DFT results

crystal & space group & system & experimental value & method & remark & formation enthalpy [eV/atom] \\
\hline
BiSbSeS₂ & - & two-dimensional crystal & - & DFT (PBE) & - & -0.3 \\
monoclinic Cd₂Al₄Se₃S₅ & Cm, #8 & - & - & PET-MAD-S 1.6 (machine-learned potential) & - & -1.1 \\
GaAlSb2 & Cm & - & - & PBE+D3 & doubtful: it includes the strain energy of another functional's geometry & -0.2 \\
orthorhombic ordered Ga₀.₈Al₀.₂P & Imm2, #44 & - & - & PET-MAD-S 1.6 (machine-learned potential) & - & -0.6 \\
monoclinic Mn₂Fe₂Co & C2/m, #12 & - & - & PET-OMat-S (machine-learned potential) & - & 0.1 \\
tetragonal In₂GaSn₃ & I4̄m2, #119 & - & - & r2SCAN meta-GGA & - & 0.1 \\
tetragonal YCd₄SbO₄ & P4/mmm, #123 & - & - & DFT (PBE) & - & -1.2 \\
cubic Li₃NbS₄ & P4̄3m, #215 & - & - & DFT (PBE) & - & -1.2 \\
TiZrSnS₆ & - & two-dimensional crystal & - & WC & - & -1.1 \\
orthorhombic ordered Zr₀.₅Hf₀.₅O₂ & Pmmn, #59 & - & - & DFT (PBE) & doubtful: it includes the strain energy of another functional's geometry & -3.5 \\
MoSn2S6 & R-3 & - & - & PET-OMat-S (machine-learned potential) & doubtful: it includes the strain energy of another functional's geometry & -0.4 \\
monoclinic TlGa₃Ge₄Te₄ & Cm, #8 & two-dimensional crystal, 1 ML & - & PET-OMat-S+D3(BJ) (machine-learned potential) & - & -0.1 \\
hexagonal Al₄B₄N₄As₃P & P6̄m2, #187 & - & - & MACE-MPA-0+D3(BJ) (machine-learned potential) & doubtful: it relaxed to a cell whose proportions differ from the given one's by over 8% & -0.3 \\
monoclinic BiSbSe₂Te & C2/m, #12 & two-dimensional crystal, 1 ML & - & vdW-DF-cx & doubtful: it includes the strain energy of another functional's geometry & -0.2 \\
rhombohedral GaAlO₃ & R3̄, #148 & - & - & DFT (PBE) & doubtful: it includes the strain energy of another functional's geometry & -2.4 \\
SnC3Si12 & I-4m2 & - & - & PET-OMAD-S (machine-learned potential) & - & 0.3 \\
magnesium aluminate spinel & - & - & formation enthalpy -2315 kJ/mol, or -3.428 eV/atom (cubic) & r²SCAN+D3(BJ)-ATM & - & -3.3 \\
monoclinic ordered Mg₀.₆Zn₀.₄O & C2/m, #12 & - & - & DFT (PBE) & - & -2.2 \\
tetragonal ordered Mo₀.₅W₀.₅Si₂ & P4/nmm, #129 & - & - & PET-MAD-S 1.6 (machine-learned potential) & - & -0.4 \\
Lu3Pt3InSn2 & Amm2 & - & - & PET-OMAD-S (machine-learned potential) & - & -1.0 \\
rhombohedral CuYOS & R3m, #160 & - & - & r2SCAN meta-GGA & doubtful: it includes the strain energy of another functional's geometry & -2.1 \\
Zr2CSi & Pmc21 & - & - & MACE-MPA-0 (machine-learned potential) & - & -0.4 \\
monoclinic SnGeSi₂O₈ & C2, #5 & - & - & DFT (PBEsol) & - & -2.1 \\
Pb2SSe & P4/mmm & - & - & PET-OMat-S (machine-learned potential) & - & -0.5 \\